The etch step (*O)3Si(OCH3) + HF(g) + HF(g) → (*O)2SiF(OCH3) + *OH + HF(g) (HF breaking the Si-O back bond, with a second HF as the proton's relay) on α-cristobalite SiO2(101) with 4.9 OCH3 per nm² (periodic slab with a lateral area of 1.63 nm²) was studied in HSE06-D3(BJ)//r²SCAN+rVV10 (remark: r2SCAN+rVV10 missed its lab check on barriers; a better way to the gas may need less), where its overall activation energy (maximum energy rise from any state to any later state, desorption included) equals 1.42 eV. Within rev-vdW-DF2//r²SCAN+rVV10, the reaction GeH3(g) + H* → GeH4(g) (abstraction by a radical) at a surface Ge atom next to Ge on Si(001)-(2×1):H (periodic cell with a 2.36 nm² cross section) (remark: r2SCAN+rVV10 missed its lab check on barriers; no saddle was found) is found to have an overall activation energy (maximum energy increase from any state to any later state, including desorption) of 0.21 eV. inward migration of sulfur at the Si/Ti-terminated (210) surface of TiSi (axes b < c < a, 1.0 S atoms/nm², from its most stable site on the surface to that up to 2.15 Å deep) was studied in rev-vdW-DF2 (remark: not checked against measurements; the saddle leads to a state with a displaced host atom), where its Ea (overall, without ZPE) equals 3.78 eV, its ZPE(TS) − ZPE(IS) equals 0 eV and its preexponential factor A at 300 °C equals 2.6e+12 s⁻¹. Within r²SCAN+rVV10 on rescaled rev-vdW-DF2 geometries, inward F diffusion at Rh(100) (1.7 F atoms/nm², from the most stable surface site to the most stable site 2.15–4.3 Å below the surface) (remark: not checked against measurements; the saddle leads to a state with a displaced host atom) is found to have an Ea (overall, without ZPE) of 5.40 eV. The ligand transfer F* + BCl3 → Cl* + BFCl2, which hands Cl to a top In atom (originally bonded to 6 F; already with 2 Cl in place of as many F) on (01-12) facet of InF3 (lateral cell area of 1.17 nm²) was studied in r²SCAN+rVV10 (remark: this method missed its lab check on barriers; other bonds change too; the product has a lower form; the saddle may be that of another motion), where its overall energy barrier, desorption included (largest energy rise from any state to any later state) equals 1.59 eV. Within RPBE on rescaled rev-vdW-DF2 geometries, N diffusion toward the bulk at the Al-terminated Al3Ti(110) surface (initial state: most stable surface site, final state: most stable subsurface site down to 2.15 Å, moving atom: the most weakly adsorbed of 4 N per cell (5.7 nm⁻²), others remain adsorbed) (remark: not checked against measurements) is found to have an Ea (overall, without ZPE) of 0.40 eV. Within RPBE on rescaled rev-vdW-DF2 geometries, inward N diffusion at Mo(100) (1.3 nitrogen atoms nm⁻², surface to subsurface (depth ≤ 2.15 Å), most stable site in each region) (remark: the same calculation in rev-vdW-DF2 missed its lab check; run without spin, though it may be magnetic) is found to have an Ea (overall, without ZPE) of 3.86 eV. Within RPBE on rescaled rev-vdW-DF2 geometries, outward hopping of F atoms at the Al-terminated (001) facet of θ-CuAl2 (1.4 at./nm² of F, subsurface-to-surface migration between the most stable sites, starting depth up to 2.15 Å) (remark: not checked against measurements) is found to have an Ea (overall, without ZPE) of 0.66 eV. The ligand transfer F* + SOCl2 → Cl* + SOFCl, which hands Cl to a top Zr atom (originally bonded to 5 F and 3 O) on fluorinated m-ZrO2(-111), F areal density 18.0 × 10¹⁴ cm⁻² (lateral cell area of 1.33 nm²) was studied in RPBE//r²SCAN+rVV10 (remark: r2SCAN+rVV10 missed its lab check on barriers; a lower path may exist; other bonds change too; the barrier may be largely the molecule's release from another site; the ligand ends on another atom; the saddle covers only part of the step; the saddle may be that of another motion; the starting site has a lower form; the surface is metastable, as it has a lower form), where its overall energy barrier, desorption included (largest energy rise from any state to any later state) equals 1.28 eV. out-diffusion of B toward the Al-terminated γ-TiAl(110) surface (indices of the four-atom cell, 1.5 B atoms/nm², from its most stable site 2.15 to 5 Å deep to that up to 2.15 Å deep) was studied in RPBE on rescaled rev-vdW-DF2 geometries (remark: not checked against measurements; a whole plane shifted sideways, so it may depend on the slab's size), where its Ea (overall, without ZPE) equals 1.97 eV. H diffusion toward the bulk at the Al-terminated NiAl(100) surface (1.5 hydrogen atoms nm⁻², surface to subsurface (depth ≤ 2.15 Å), most stable site in each region) was studied in r²SCAN+rVV10 on rescaled rev-vdW-DF2 geometries (remark: not checked against measurements), where its Ea (overall, without ZPE) equals 1.52 eV. inward S diffusion at Ti(0001) (1.9 S atoms/nm², from the lowest-energy site within 2.15 Å below the surface to the lowest-energy site at a depth of 2.15–4.3 Å) was studied in BEEF-vdW on rescaled rev-vdW-DF2 geometries (remark: not checked against measurements; magnetic, but relaxed without spin), where its Ea (overall, without ZPE) equals 1.35 eV. Within ωB97M-V//r²SCAN+rVV10, the etch step *Zn + *OH + HF(g) → *Zn-F + H2O(g) (HF turning OH into H2O, with its F going to Zn) on amorphous InGaZnO4 surface with 6.9 OH nm⁻² (lateral cell area of 1.16 nm²) (remark: not checked against measurements; a better way to the gas may need less; one patch of a glass that a learned potential made; the saddle covers only part of the step; the surface is metastable, as it has a lower form) is found to have an overall energy barrier, desorption included (largest energy rise from any state to any later state) of 1.50 eV. The etch step (*Ge)SiI3 + H(g) → *Ge• + SiHI3(g) (H• breaking the last Si-Ge back bond, from the Si side) on Ge(111) with a single hydrogen atom chemisorbed on each first-layer germanium atom (periodic slab with a lateral area of 1.25 nm²) was studied in HSE06-D3(BJ)//r²SCAN+rVV10 with a ωB97M-V cluster correction (remark: r2SCAN+rVV10 missed its lab check on barriers; a lower path may exist; any barrier to the etchant's arrival is left out; for an etchant aimed at that atom, though a free one may go elsewhere; semilocal DFT tends to lower or remove radicals' barriers), where its overall activation energy (maximum energy rise from any state to any later state, desorption included) equals 0.61 eV. penetration of atomic oxygen into the silicon-terminated (112) surface of tetragonal-phase WSi2 (weakest-bound O_ads of 4 per cell (4.8 atoms nm⁻²), starting in the first 2.15 Å below the surface and ending 2.15–4.3 Å below it, both at minimum-energy sites, coadsorbates staying on the surface) was studied in RPBE on rescaled rev-vdW-DF2 geometries (remark: not checked against measurements; a lower route may have been missed), where its Ea (overall, without ZPE) equals 2.52 eV. Within RPBE on rescaled rev-vdW-DF2 geometries, B out-diffusion at the Mo/Si-terminated tetragonal MoSi2(110) surface (1.9 B atoms/nm², from the lowest-energy site at a depth of 2.15–4.3 Å to the lowest-energy site within 2.15 Å below the surface) (remark: not checked against measurements; a lower minimum on the inner side makes the barrier from there higher; the saddle leads to a state with a displaced host atom) is found to have an Ea (overall, without ZPE) of 1.13 eV. The etch step *Ta + *OH + HCl(g) → *Ta-Cl + H2O(g) (HCl turning OH into H2O) on amorphous Ta2O5 surface with 4.7 OH nm⁻² (lateral cell area of 1.27 nm²) was studied in r²SCAN+rVV10 (remark: not checked against measurements; a barrierless path may exist; a better way to the gas may need less; a higher saddle may lie on the way; one patch of a glass that a learned potential made; the saddle covers only a later part of the step; the surface is metastable, as it has a lower form), where its overall energy barrier, desorption included (largest energy rise from any state to any later state) equals 1.62 eV. inward migration of sulfur at the Si/Ti-terminated (0001) surface of Ti5Si3 (2.1 S atoms/nm², from the lowest-energy site within 2.15 Å below the surface to the lowest-energy site at a depth of 2.15–4.3 Å) was studied in r²SCAN+rVV10 on rescaled rev-vdW-DF2 geometries (remark: not checked against measurements; the slab may have a lower magnetic state), where its Ea (overall, without ZPE) equals 3.81 eV. The ligand transfer F* + AlCl(CH3)2 → CH3* + AlFCl(CH3), which hands CH3 to the added Zr atom (originally bonded to 6 F) on β-ZrF4(100) with one added ZrF4 unit (1.54 nm² cell) was studied in RPBE//r²SCAN+rVV10 (remark: r2SCAN+rVV10 missed its lab check on barriers; a higher saddle may lie on the way; a lower path may exist; a surface atom is also pulled from its site; the product has a lower form), where its overall energy barrier, desorption included (largest energy rise from any state to any later state) equals 1.10 eV. Within r²SCAN+rVV10, the etch step *AlF2 + *O + HF(g) + HF(g) → *AlF2-F + *O-H + HF(g) (HF splitting its H-F bond over AlF2 and O, with a second HF as the proton's relay) on fluorinated α-Al2O3(0001), with 5.1 terminal F and 5.1 bridging F per nm² (1.37 nm² cell) (remark: not checked against measurements; a barrierless path may exist; a better way to the gas may need less; a higher saddle may lie on the way; other bonds change too; the molecule first splits at other atoms; the saddle covers only a later part of the step) is found to have an overall activation energy (maximum energy rise from any state to any later state, desorption included) of 1.19 eV. Within r²SCAN+rVV10 on rescaled rev-vdW-DF2 geometries, outdiffusion of oxygen at the ZrSi2(021) surface with Si termination (axes c < a < b, the most weakly bound atom of an adsorbed layer of 4.9 O atoms/nm² (3 per cell), with the others left on the surface, from its most stable site up to 2.58 Å deep to that on the surface) (remark: not checked against measurements) is found to have an Ea (overall, without ZPE) of 0.84 eV. N out-diffusion at the Ru(10-11) surface (7 N adatoms per cell (10.6 nm⁻²), the most weakly bound one resurfacing from its preferred site at most 2.15 Å deep to its preferred surface site while the rest remain adsorbed) was studied in RPBE on rescaled rev-vdW-DF2 geometries (remark: not checked against measurements; the highest saddle may be that of a move along the surface), where its Ea (overall, without ZPE) equals 1.22 eV. Within RPBE//r²SCAN+rVV10, the ligand transfer F* + TiCl4 → Cl* + TiFCl3, which hands Cl to a top Y atom (originally bonded to 8 F) on YF3(010) (1.66 nm² cell) (remark: r2SCAN+rVV10 missed its lab check on barriers; a higher saddle may lie on the way; a lower path may exist; a more strongly bound state lies off this path; the saddle may be that of another motion) is found to have an overall energy barrier, desorption included (largest energy rise from any state to any later state) of 0.76 eV. Within r²SCAN+rVV10 on rescaled rev-vdW-DF2 geometries, inward diffusion of P at the Si-terminated C49-TiSi2(021) surface (axes a < c < b, 1.2 P atoms/nm², from its most stable site on the surface to that up to 2.37 Å deep) (remark: not checked against measurements; the real surface would probably be partly covered by its own adatoms; the saddle leads to a state with a displaced host atom) is found to have an Ea (overall, without ZPE) of 3.99 eV.